1. RbAg2TlSe2 in C2/m: r2SCAN electron effective mass m* 0.15 m0
2. Au₂AsSe in R3̄m, on the lattice of Au2SbSe: HSE06 DOS within ~0.2 eV of EF 0.405 states/eV per atom, mean magnitude of the group velocity on the Fermi surface 7.854 10⁵ m/s
3. ZnCd₂Sn₃O₆ in P4mm, at 2 GPa: rev-vdW-DF2 volumetric strain -6.545 %
4. La₂RuTiO₆ in P4/mmm: TPSS DOS within ~0.2 eV of EF 0.285 states/eV per atom
5. C₁₀H₆As₄O₄ in Fmmm, -1.2% biaxial strain in the (001) plane: rev-vdW-DF2 DOS within ~0.4 eV of EF 0.063 states/eV per atom
6. TeAsCl in C2/m: LDA calculated bandgap 0.2 eV
7. PbHgTe₂ in C2/m, -2.4% biaxial strain in the (010) plane: OFR2 DOS within ~0.4 eV of EF 0.335 states/eV per atom
8. TaWV2C4 in C2/m: BEEF-vdW calculated bandgap 0.0 eV
9. hcp copper in P6₃/mmc, +4.5% biaxial strain in the (0001) plane, other dimensions held: r2SCAN (remark: without LO-TO splitting) highest phonon wavenumber at q = 0 (without LO–TO splitting) 217 cm^-1
10. cubic Ba2BiTaO6 in Fm-3m, at 10 GPa: HSE06 lattice parameter along the a axis 8.417 angstrom, calculated density 8.471 g/cm³, mean nearest-neighbour distance 2.190 angstrom, smallest first-neighbour distance of tantalum 1.955 angstrom, maximum first-shell bond length around tantalum 1.955 angstrom, volumetric strain -5.972 %
11. InGa₃Al₃Sb₇ in R3m: r2SCAN B0 53 GPa
12. rock-salt neptunium monosulfide: PBEsol mean magnitude of the group velocity on the Fermi surface 1.145 10⁵ m/s, spin polarisation of the electronic states near the Fermi level 78.48 %, Voigt–Reuss–Hill shear modulus 55.62 GPa, isotropic Young's modulus in the Voigt–Reuss–Hill (VRH) scheme 143.4 GPa, single-crystal elastic constant C11 321.6 GPa, single-crystal elastic constant C12 9.67 GPa
13. ErAlH6 in R-3m: SevenNet-l3i5 (machine-learned potential) lowest zone-center optical phonon frequency (negative if imaginary) -272.9 cm^-1
14. C₄Cl₆Ge₂O₄Ru in P2₁/c: rVV10 (remark: doubtful) directionally averaged hole effective mass (harmonic mean) 4.144 m0
15. Cd₄SSe₃ in P3m1: PET-OMat-S (machine-learned potential) E_form -0.6 eV atom⁻¹
16. rock-salt yttrium monotelluride in Fm3̄m: v2-sregTM DOS within ~0.2 eV of EF 0.588 states/eV per atom, mean magnitude of the group velocity on the Fermi surface 7.729 10⁵ m/s
17. TaMo₈ in I4/mmm: MACE-MPA-0 (machine-learned potential) average volume per atom 16 Å³/atom
18. NpIr2Si2 in P4/nmm: PET-OMat-S (machine-learned potential) (remark: not the ground state; without LO-TO splitting) highest phonon wavenumber at q = 0 (without LO–TO splitting) 439 cm^-1
19. MgCdZnHgTe4 in Pmm2, +1% uniaxial strain along [010]: HSE06 calculated Eg (direct) 1.488 eV
20. MnPdP in Pmmn, spins up-up-down-down: LDA (remark: doubtful: it includes the strain energy of another functional's geometry) energy relative to the solution from a ferromagnetic initial guess 108.1 meV per Mn atom
21. Ti₄CoCu in P4/mmm: PBEsol DOS within ~0.2 eV of EF 0.652 states/eV per atom, spin polarisation of the electronic states near the Fermi level -0.69 %, largest single-site spin moment (m_max) 0.350 Bohr magnetons
22. YGe₂TaO₈ in I4̄m2, +3% uniaxial strain along [001]: LAK directionally averaged hole effective mass (harmonic mean) 1.217 m0, E(ε) − E(0) 11.18 meV per atom, stress along the uniaxial loading direction (positive for tension) 10.27 GPa
23. Cd₂HgZnS₄ in P1: HSE06 calculated bandgap 1.6 eV
24. Sr₃Mg₂Ag₂Bi₄ in P3̄m1, +1.2% biaxial strain in the (0001) plane: vdW-DF2 E(ε) − E(0) 2.403 meV per atom, average in-plane stress (tensile positive) 0.940 GPa